Compound	Symmetry	Case	Theory	Average volume per atom [Å³ per atom]
rhombohedral intermetallic ScYAg₆	R-3m	-	PBEsol	18.6
rhombohedral cobalt nickel silicide CoNi₄Si₁₀	R-3m	-2.25% strain applied along the [0001] axis	MACE-MPA-0 (machine-learned potential)	13.2
orthorhombic tantalum niobium silicide Ta₃Nb₃Si₄	Amm2	biaxial ε_∥ = +1.6%, (001) plane	PBE	16.3
tetragonal potassium magnesium phosphide KMgP	P4/nmm	-	AM05	25.0